Calculated properties

crystal  space group  case  method  result
Ti3MoN2  C222  -  DFT-PBE  calculated band gap 0.00 eV
Ga2InO6Y  No. 8  +2.4% uniaxial deformation along [100]  DFT-PBE  longest distance from Ga to its first shell of neighbours 2.179 Å; mean transverse strain -0.659 %